Compound, Space group, System, Theory, Remark, Result
SnZrS3, Pnma, "(010) surface, 3.7 Å film", r2SCAN, -, electron affinity χ 4.15 eV
PtV4, R-3m, -, PET-MAD-S 1.6 (machine-learned potential), -, formation energy -0.32 eV/atom
La5NiTe2, Pbam, -, PBEsol, without LO-TO splitting, highest-frequency Γ mode without LO–TO splitting 142 cm^-1
Al3AsGaP3, Amm2, -, r2SCAN, -, a-axis lattice constant 3.904 Å; b-axis lattice constant 7.807 Å; lattice parameter c 11.03 Å